formula; symmetry; functional; remark; mixing enthalpy with respect to P63/mmc TiS and P63/mmc VS [meV/atom]
S6TiV5; P-31m, trigonal; RPA@r2SCAN; doubtful: the cell and its end members may not have kept one structure; 7.961